{"formula": "MoAs₂S", "sg": "#12", "xc": "r²SCAN", "interband ε_2 at 0.5 eV": 8.3, "interband ε_2 at 0.75 eV": 14, "interband ε_2 at 1 eV": 17, "interband ε_2 at 1.25 eV": 13, "interband ε_2 at 1.5 eV": 12, "interband ε_2 at 2 eV": 11}
{"formula": "BaBi₂O₅", "sg": "#63", "xc": "r²SCAN", "magnitude of the Bi quadrupole coupling constant [MHz]": 282, "frequency of the uppermost Bi NQR line [MHz]": 46.8}
{"formula": "Sr₂Ag₃AuSn₄", "sg": "#115", "xc": "r²SCAN", "ε_1 at 633 nm": -4.9, "imaginary part of the dielectric constant at a wavelength of 633 nm": 8.2}
{"formula": "α-SnF₂", "xc": "r²SCAN", "elastic tensor component C46 [GPa]": 6.0}
{"formula": "BaSrZnO₃", "sg": "#63", "xc": "r²SCAN", "V/N [Å^3/atom]": 17.8}
{"formula": "SmB₃O₆", "sg": "#15", "xc": "r²SCAN", "bulk-to-shear modulus ratio": 2.50, "P-wave velocity V_P [km s⁻¹]": 6.71, "transverse elastic wave velocity v_t [km s⁻¹]": 3.42, "Debye velocity [km s⁻¹]": 3.84, "T_Debye [K]": 532, "κ_L,min [W/m-K]": 1.6}
{"formula": "cooperite (PtS)", "xc": "r²SCAN", "Pt 5d electron count per atom (filled states)": 8.7, "mean energy of the filled platinum 5d states measured from the valence band edge [eV]": -2.80, "S 3p electron count per atom (filled states)": 4.4, "mean energy of the filled sulfur 3p states measured from the valence band edge [eV]": -4.72}
{"formula": "C₄₀H₃₂N₂O₂", "sg": "#5", "xc": "r2SCAN+rVV10", "N 2p electron count per atom (filled states)": 3.6, "mean energy of the filled nitrogen 2p states measured from the valence band edge [eV]": -4.62}